Computed values

PBE0-D3(BJ) gives the gas-phase reaction GeMe3(Me-amd) → GeMe3 + Me-amd (Me-amd: N,N'-dimethylacetamidinato) a shortest Ge-N distance to the leaving ligand in the reactant of 1.885 Å, a longest Ge-N distance to the leaving ligand in the reactant of 2.808 Å, a total Wiberg-Mayer bond order to the leaving ligand of 0.80, a relaxed force constant of the bond that breaks of 282 N/m, a Bader charge on the leaving ligand in the reactant of -0.60 e and an electronic dissociation energy to unrelaxed fragments of 358 kJ/mol.